Computed values

GLLB-SC run on Zr2GeSiO8 [#82], biaxially strained by +2% in the (100) plane finished: calculated energy gap = 6.66 eV
B3PW91 run on Sn2S3Te [#5], external pressure of 1.5 GPa finished: calculated energy gap = 2.45 eV